DFT results

NO adsorbed on θ-TaN(0001), with a full layer of NH in the places of the next N, coverage 1.12 per nm², intact by r2SCAN+rVV10 (remark: an idealized termination; a bond of the surface opens) → minimum N–N bond length, adsorbate to surface 1.33 angstrom, shortest H···O hydrogen-bond distance (surface N-H donor) 1.65 angstrom, largest change in d(N–O) from the free to the adsorbed molecule 0.107 angstrom